Calculated properties

crystal  theory  remark  static dielectric constant
glassy 54Nb$_2$O$_5$·46La$_2$O$_3$  r2SCAN  a learned potential made the glass  22.5
glassy 73.1GeO$_2$·14.3Ga$_2$O$_3$·12.6ZnO  r2SCAN  a learned potential made the glass  8.75